Relaxed structures from a DFT study of In on Al's site at the Al core of the 90° Shockley partial in AlAs (F-43m)

They can include metastable forms and reference structures, such as a clean host or a free molecule. Learned potentials proposed many of the starting structures, and made any amorphous part.

The defect in the dipole's cell (Al287As288In, charge +1, net moment 1 μB), relaxed in r2SCAN:
576
Lattice="19.6482 -19.728 0.0167 22.0094 19.728 -0.0284 0 0 16.0645" pbc="T T T"
Al 22.733 -16.021 0.013
As 15.68 -13.559 0.01
Al 18.007 -12.735 0.01
As 10.989 -10.268 0.022
As 17.978 -10.27 0.007
Al 20.301 -9.451 0.005
As 20.341 -6.988 0.005
As 27.228 -6.997 0.001
Al 22.661 -6.161 0.002
Al 29.537 -6.214 0.022
Al 8.61 -6.137 0.016
As 36.277 -3.797 -0.008
As 8.516 -3.678 0.014
As 22.794 -3.696 -0.002
As 29.605 -3.747 0.018
Al 3.817 -2.863 0.01
Al 18.215 -2.876 -0.001
As 18.573 -0.429 -0.004
Al 1.105 0.419 0.011
Al 7.963 0.426 0.028
As 35.474 2.832 0.009
As 21.193 2.877 -0.006
Al 23.525 3.717 -0.007
Al 37.8 3.708 -0.015
Al 16.679 3.753 -0.005
As 30.651 6.117 0.039
As 16.743 6.194 0.004
As 23.634 6.175 -0.001
Al 19.047 6.999 -0.001
Al 25.965 6.99 0.005
Al 32.989 6.97 0.004
As 12.155 9.43 -0.011
As 19.064 9.451 0.006
As 25.999 9.454 0.001
Al 14.458 10.221 0.028
Al 21.366 10.282 -0.004
Al 28.326 10.278 0.012
As 21.324 12.742 -0.008
As 28.298 12.744 -0.006
Al 16.721 13.483 -0.003
Al 23.632 13.568 -0.011
As 23.515 16.028 -0.024
Al 18.884 16.829 -0.023
As 3.447 -0.415 0.069
Al 14.157 0.633 0.134
Al 30.636 3.635 0.1
As 14.43 12.666 0.074
Al 31.921 -3.019 0.231
As 32.477 -0.611 0.744
In 11.579 0.583 1.49
As 34.778 -0.617 1.75
As 12.242 -3.59 1.866
As 28.852 -0.473 1.942
Al 24.375 0.431 1.933
As 10.948 3.076 1.946
As 16.978 -16.844 2.012
Al 19.292 -16.014 2.017
As 19.174 -13.557 2.015
As 26.063 -13.52 1.991
Al 14.479 -12.764 2.02
Al 21.485 -12.736 2.014
As 14.476 -10.282 2.014
As 21.451 -10.277 2.01
As 28.335 -10.268 1.997
Al 16.813 -9.452 2.017
Al 30.65 -9.52 2.009
Al 9.827 -9.408 2.035
Al 23.757 -9.447 2.01
As 30.642 -7.086 2.015
As 16.857 -6.981 2.02
As 23.789 -6.99 2.008
As 9.837 -6.914 2.024
Al 19.196 -6.164 2.013
Al 26.097 -6.182 2.006
Al 12.187 -6.081 1.957
As 5.037 -3.668 2.026
As 19.333 -3.7 2.017
As 26.197 -3.72 2
Al 35.15 -3.049 2.018
Al 21.674 -2.861 2.002
Al 28.503 -2.932 2.016
Al 14.678 -2.849 1.981
As 22.023 -0.411 1.984
Al 4.658 0.427 2.047
Al 17.518 0.423 2.017
Al 39.322 0.433 1.968
As 4.231 2.871 1.999
As 17.754 2.875 2.006
As 24.694 2.88 1.99
Al 34.198 3.586 2.02
Al 20.068 3.709 2.005
Al 27.061 3.684 2.002
Al 6.488 3.763 1.968
Al 13.24 3.836 2.007
As 34.149 6.082 2.003
As 20.174 6.165 2.008
As 27.14 6.152 2.009
As 13.303 6.259 2.007
Al 8.707 7.022 1.959
Al 15.613 7.002 2.017
Al 22.486 7.002 2.007
As 15.616 9.441 2.032
As 29.513 9.447 2.021
As 22.521 9.463 2.007
Al 17.912 10.258 2.015
Al 24.839 10.291 2.007
As 17.869 12.71 2.016
As 24.811 12.757 2
Al 20.159 13.55 2.002
Al 27.133 13.594 2.005
As 20.039 16.008 1.987
Al 22.327 16.85 1.982
As 21.993 19.305 1.982
Al 32.933 -6.307 2.124
Al 7.363 -2.796 2.058
As 15.199 -0.423 2.064
Al 29.486 6.961 2.05
As 7.056 -0.34 2.162
As 31.766 2.784 2.155
As 32.891 -3.871 2.267
Al 31.081 0.414 2.478
As 11.867 -0.473 3.885
As 38.116 -0.424 3.917
Al 27.704 0.418 3.896
Al 35.738 0.418 3.886
As 20.444 -16.851 4.022
Al 22.744 -16.022 4.026
As 15.678 -13.568 4.022
As 22.629 -13.567 4.021
Al 18.005 -12.741 4.021
Al 24.925 -12.739 4.016
As 10.991 -10.279 4.035
As 17.98 -10.279 4.019
As 24.883 -10.288 4.016
Al 20.302 -9.457 4.018
Al 27.185 -9.489 4.009
Al 13.317 -9.41 4.015
As 27.184 -7.051 4.015
As 20.344 -6.995 4.016
As 13.337 -6.918 3.997
Al 29.499 -6.338 4.023
Al 22.66 -6.162 4.013
Al 15.696 -6.128 4.023
Al 8.68 -6.024 4.038
As 29.491 -3.918 4.007
As 36.284 -3.772 4.048
As 15.798 -3.654 4.03
As 22.788 -3.702 4.008
As 8.706 -3.505 4.044
Al 3.795 -2.871 4.024
Al 18.186 -2.858 4.018
Al 25.106 -2.876 4.004
Al 11.188 -2.832 3.961
As 3.455 -0.419 4.008
As 25.403 -0.421 3.974
Al 1.129 0.424 3.993
Al 20.91 0.425 4.013
As 28.213 2.841 4.032
As 14.326 2.878 3.983
As 21.205 2.877 4.007
As 35.452 2.859 4.008
As 7.557 3.017 4.005
Al 16.629 3.698 4.017
Al 23.537 3.713 4
Al 37.796 3.7 3.985
Al 9.839 3.829 4.004
As 16.724 6.153 4.023
As 23.647 6.176 4.009
As 9.85 6.263 3.972
Al 12.153 7.029 4.015
Al 19.029 6.977 4.017
Al 25.977 7.002 4.013
Al 32.991 6.958 4.019
As 19.055 9.433 4.019
As 12.149 9.462 4.018
As 26.021 9.474 4.012
Al 14.465 10.212 4.048
Al 21.357 10.272 4.015
Al 28.352 10.317 4.022
As 21.316 12.731 4.009
As 28.357 12.804 4.009
Al 16.722 13.5 4.032
Al 23.622 13.56 4.005
As 23.5 16.018 3.992
Al 18.881 16.851 3.985
As 18.555 -0.411 4.06
Al 14.127 0.416 4.101
As 30.647 6.11 4.082
As 14.448 12.647 4.091
Al 30.622 3.628 4.15
Al 31.702 -3.044 4.269
Al 8.053 0.622 4.265
As 31.188 -0.625 4.804
Al 10.353 0.615 5.437
As 28.878 -0.618 5.778
As 34.807 -0.481 5.926
Al 39.303 0.421 5.934
As 16.957 -16.854 6.023
Al 19.278 -16.025 6.028
As 19.164 -13.566 6.031
As 26.059 -13.52 6.039
Al 14.514 -12.726 6.031
Al 21.477 -12.744 6.03
As 14.493 -10.256 6.019
As 21.443 -10.284 6.028
As 28.334 -10.262 6.023
Al 23.748 -9.457 6.021
Al 30.645 -9.497 6.046
Al 9.828 -9.411 6.043
Al 16.826 -9.442 6.025
As 16.868 -6.978 6.018
As 23.773 -7.003 6.023
As 9.84 -6.919 6.042
Al 19.204 -6.162 6.021
Al 26.082 -6.212 6.024
Al 12.192 -6.089 6.035
As 26.157 -3.759 6.021
As 5.006 -3.702 6.025
As 19.34 -3.702 6.015
As 12.256 -3.605 6.047
Al 28.466 -3.038 6.004
Al 21.678 -2.864 6.017
Al 35.126 -2.945 6.037
Al 7.317 -2.812 6.036
As 22.031 -0.415 6.015
Al 24.352 0.443 5.997
As 4.212 2.876 6.026
As 10.979 2.948 5.955
As 17.752 2.868 6.022
As 24.678 2.89 6.016
Al 13.264 3.744 6
Al 20.067 3.7 6.016
Al 27.032 3.707 6.017
Al 6.479 3.76 6.038
As 13.29 6.19 6.005
As 20.175 6.16 6.023
As 27.131 6.169 6.028
As 34.197 6.16 6.026
Al 8.705 7.026 5.993
Al 15.595 6.979 6.033
Al 22.487 6.993 6.018
As 22.519 9.454 6.021
As 29.509 9.462 6.036
Al 17.91 10.241 6.028
Al 24.836 10.278 6.02
As 17.877 12.69 6.028
As 24.8 12.74 6.012
Al 20.159 13.554 6.015
Al 27.119 13.57 6.012
As 20.039 16.017 5.996
Al 22.328 16.857 5.998
As 22.008 19.316 5.968
As 30.64 -7.06 6.053
Al 32.942 -6.298 6.111
Al 14.666 -2.805 6.066
As 6.756 -0.408 6.092
Al 4.478 0.416 6.058
Al 17.407 0.421 6.081
Al 34.275 3.697 6.051
Al 29.474 6.983 6.065
As 15.609 9.423 6.053
As 32.908 -3.858 6.197
As 15.036 -0.359 6.21
As 31.943 2.835 6.174
Al 32.595 0.456 6.489
As 10.2 -0.416 7.709
Al 10.832 -2.798 7.944
As 25.559 -0.414 7.947
Al 27.943 0.423 7.912
Al 35.964 0.398 7.886
As 20.428 -16.855 8.04
Al 22.725 -16.021 8.044
As 15.68 -13.56 8.042
As 22.628 -13.56 8.039
Al 18.007 -12.735 8.041
Al 24.915 -12.696 8.032
As 17.978 -10.271 8.037
As 24.894 -10.247 8.032
Al 20.301 -9.451 8.036
Al 13.327 -9.44 8.035
Al 27.202 -9.447 8.029
As 13.373 -6.969 8.016
As 20.341 -6.987 8.034
As 27.226 -6.994 8.035
Al 15.72 -6.156 8.032
Al 22.66 -6.159 8.032
As 36.278 -3.797 8.025
As 15.857 -3.698 8.027
As 22.793 -3.694 8.028
Al 3.811 -2.865 8.042
Al 18.217 -2.873 8.031
Al 25.116 -2.86 8.021
As 18.604 -0.431 8.027
As 38.268 -0.434 7.974
Al 1.099 0.417 8.042
Al 20.916 0.427 8.013
As 35.474 2.831 8.041
As 7.623 2.881 8.014
As 21.202 2.878 8.027
As 28.243 2.863 8.004
As 14.411 3.02 8.02
Al 23.53 3.719 8.025
Al 37.8 3.707 8.017
Al 9.875 3.776 7.966
Al 16.694 3.765 8.032
As 9.85 6.218 7.987
As 16.757 6.204 8.039
As 23.637 6.176 8.031
Al 12.155 6.991 8.014
Al 19.054 7.008 8.033
Al 25.967 6.991 8.037
Al 32.989 6.969 8.037
As 12.153 9.428 8.023
As 19.068 9.457 8.039
As 26 9.454 8.033
Al 21.369 10.286 8.029
Al 28.326 10.278 8.045
As 21.323 12.744 8.025
As 28.298 12.743 8.028
Al 16.72 13.483 8.03
Al 23.631 13.568 8.021
As 23.511 16.027 8.008
Al 18.885 16.829 8.009
As 10.989 -10.27 8.056
Al 29.537 -6.213 8.055
Al 8.608 -6.132 8.051
As 8.514 -3.675 8.052
As 29.604 -3.745 8.05
As 3.436 -0.418 8.097
Al 7.913 0.407 8.074
Al 30.635 3.635 8.131
As 30.651 6.117 8.071
Al 14.456 10.22 8.061
As 14.429 12.666 8.107
Al 31.921 -3.019 8.263
Al 13.985 0.622 8.277
As 32.477 -0.611 8.777
Al 11.656 0.61 9.377
As 34.78 -0.617 9.782
As 12.262 -3.586 9.89
As 16.976 -16.844 10.046
As 19.172 -13.557 10.048
As 26.06 -13.52 10.022
Al 21.483 -12.735 10.046
As 14.479 -10.287 10.047
As 21.449 -10.276 10.043
As 28.333 -10.27 10.03
Al 16.815 -9.454 10.048
Al 30.648 -9.52 10.042
Al 23.755 -9.445 10.043
As 30.641 -7.086 10.048
As 23.787 -6.988 10.04
Al 19.198 -6.165 10.045
Al 26.095 -6.178 10.038
Al 12.193 -6.072 9.985
As 19.337 -3.701 10.047
As 26.194 -3.716 10.032
Al 21.676 -2.86 10.034
Al 28.502 -2.93 10.048
Al 14.703 -2.821 10.012
As 28.849 -0.471 9.973
As 22.036 -0.41 10.016
Al 24.383 0.432 9.965
Al 39.323 0.432 10.002
As 4.219 2.871 10.03
As 10.969 2.932 9.959
As 17.774 2.872 10.037
As 24.697 2.881 10.024
Al 20.076 3.71 10.039
Al 27.063 3.685 10.035
Al 6.477 3.762 9.992
Al 13.231 3.804 9.998
As 34.149 6.081 10.035
As 13.295 6.236 10.037
As 20.181 6.167 10.041
As 27.142 6.153 10.041
Al 8.706 7.02 9.989
Al 15.604 6.993 10.045
Al 22.49 7.003 10.04
As 22.522 9.464 10.039
Al 17.908 10.255 10.047
Al 24.839 10.291 10.04
As 17.868 12.708 10.048
As 24.809 12.755 10.033
Al 20.157 13.549 10.034
Al 27.13 13.591 10.037
As 20.038 16.007 10.019
Al 22.325 16.85 10.015
As 21.994 19.305 10.018
Al 19.289 -16.014 10.05
Al 14.48 -12.768 10.052
Al 9.829 -9.404 10.067
As 16.861 -6.984 10.05
As 9.842 -6.91 10.055
As 5.028 -3.673 10.059
Al 35.15 -3.049 10.05
Al 7.352 -2.798 10.09
As 15.285 -0.425 10.079
Al 4.628 0.425 10.084
Al 17.558 0.413 10.054
Al 34.198 3.585 10.053
Al 29.487 6.963 10.083
As 15.612 9.434 10.064
As 29.515 9.448 10.054
Al 32.933 -6.307 10.156
As 7.003 -0.35 10.203
As 31.765 2.784 10.187
As 32.891 -3.871 10.299
Al 31.08 0.414 10.509
As 11.816 -0.402 11.678
Al 27.704 0.419 11.931
Al 35.739 0.417 11.919
Al 24.923 -12.738 12.046
As 24.882 -10.287 12.047
Al 27.182 -9.486 12.038
Al 13.318 -9.412 12.045
As 20.344 -6.995 12.049
As 27.182 -7.048 12.046
As 13.342 -6.923 12.021
Al 22.659 -6.162 12.047
As 29.491 -3.917 12.039
As 22.788 -3.701 12.042
Al 25.105 -2.875 12.038
Al 11.2 -2.772 11.953
As 25.403 -0.419 12.01
As 38.117 -0.424 11.951
Al 1.127 0.423 12.035
Al 14.097 0.405 12.029
As 14.327 2.871 11.99
As 21.211 2.878 12.044
As 35.452 2.859 12.041
As 7.555 3.022 12.025
Al 16.627 3.695 12.031
Al 23.541 3.715 12.036
Al 37.796 3.699 12.019
Al 9.852 3.798 11.975
As 9.853 6.24 11.99
As 16.723 6.15 12.05
As 23.65 6.178 12.043
Al 12.15 7.024 12.035
Al 19.027 6.976 12.045
Al 25.979 7.004 12.046
As 19.054 9.431 12.05
As 12.148 9.458 12.049
As 26.023 9.476 12.045
Al 21.356 10.271 12.047
As 21.315 12.731 12.042
As 28.361 12.808 12.039
Al 23.621 13.559 12.038
As 23.498 16.017 12.025
Al 18.881 16.85 12.018
As 20.442 -16.852 12.057
Al 22.741 -16.022 12.059
As 15.678 -13.568 12.056
As 22.627 -13.566 12.054
Al 18.005 -12.742 12.055
As 10.992 -10.279 12.067
As 17.98 -10.279 12.053
Al 20.302 -9.456 12.051
Al 29.498 -6.337 12.055
Al 15.701 -6.134 12.054
Al 8.684 -6.014 12.064
As 36.284 -3.773 12.081
As 15.81 -3.665 12.057
As 8.716 -3.494 12.067
Al 3.792 -2.873 12.056
Al 18.194 -2.86 12.05
As 3.451 -0.42 12.058
As 18.598 -0.417 12.094
Al 20.936 0.425 12.053
As 28.214 2.842 12.065
As 30.648 6.11 12.114
Al 32.991 6.959 12.051
Al 14.463 10.21 12.078
Al 28.354 10.32 12.053
As 14.447 12.644 12.123
Al 16.721 13.498 12.065
Al 30.623 3.629 12.183
Al 31.702 -3.044 12.301
Al 8.029 0.622 12.27
As 31.188 -0.624 12.835
Al 10.369 0.629 13.32
As 28.878 -0.618 13.811
As 28.334 -10.263 14.047
Al 12.193 -6.086 14.048
As 12.258 -3.598 14.039
Al 28.466 -3.038 14.037
As 34.807 -0.481 13.958
Al 24.357 0.443 14.038
Al 39.302 0.421 13.969
As 10.966 2.942 13.964
As 17.74 2.869 14.049
Al 13.244 3.744 13.982
Al 20.062 3.7 14.047
As 13.287 6.188 14.031
Al 8.707 7.024 14.004
Al 22.486 6.993 14.05
As 24.802 12.741 14.044
Al 20.159 13.553 14.047
Al 27.121 13.571 14.041
As 20.039 16.016 14.03
Al 22.328 16.857 14.032
As 22.006 19.315 14.007
As 16.958 -16.853 14.057
Al 19.279 -16.025 14.063
As 19.165 -13.566 14.065
As 26.06 -13.518 14.069
Al 14.514 -12.725 14.064
Al 21.478 -12.744 14.063
As 14.492 -10.255 14.052
As 21.443 -10.284 14.061
Al 23.748 -9.457 14.054
Al 30.645 -9.498 14.074
Al 9.829 -9.409 14.074
Al 16.827 -9.443 14.059
As 30.64 -7.061 14.084
As 16.869 -6.979 14.053
As 23.773 -7.003 14.057
As 9.841 -6.916 14.069
Al 32.942 -6.298 14.142
Al 19.205 -6.164 14.056
Al 26.082 -6.212 14.057
As 26.157 -3.76 14.054
As 5.011 -3.699 14.055
As 19.341 -3.704 14.051
Al 21.68 -2.865 14.053
Al 35.126 -2.946 14.07
Al 7.324 -2.815 14.056
Al 14.669 -2.836 14.085
As 6.78 -0.407 14.134
As 15.034 -0.383 14.148
As 22.037 -0.417 14.061
Al 4.493 0.419 14.099
Al 17.422 0.421 14.082
As 4.218 2.877 14.057
As 24.679 2.89 14.052
Al 27.033 3.708 14.051
Al 34.275 3.697 14.084
Al 6.484 3.763 14.059
As 20.171 6.159 14.053
As 27.132 6.17 14.061
As 34.197 6.161 14.058
Al 15.593 6.976 14.056
Al 29.475 6.984 14.098
As 15.608 9.421 14.084
As 22.518 9.454 14.052
As 29.51 9.463 14.068
Al 17.908 10.239 14.059
Al 24.836 10.279 14.052
As 17.877 12.688 14.06
As 32.908 -3.858 14.229
As 31.943 2.835 14.206
Al 32.595 0.456 14.521
As 10.255 -0.467 15.583
Al 10.846 -2.844 15.95
Al 27.944 0.423 15.947
Al 35.962 0.398 15.919
As 13.366 -6.96 16.043
As 25.561 -0.416 15.985
As 38.265 -0.435 16.007
Al 20.9 0.426 16.049
As 7.629 2.889 16.043
As 28.244 2.862 16.037
As 14.355 3.037 16.048
Al 9.866 3.805 15.964
As 9.848 6.239 16.008
Al 12.158 6.994 16.04
As 20.435 -16.853 16.073
As 22.632 -13.56 16.072
Al 24.918 -12.696 16.063
As 24.896 -10.248 16.064
Al 27.205 -9.45 16.057
Al 13.325 -9.435 16.066
Al 15.717 -6.159 16.065
As 15.851 -3.697 16.062
Al 25.117 -2.862 16.055
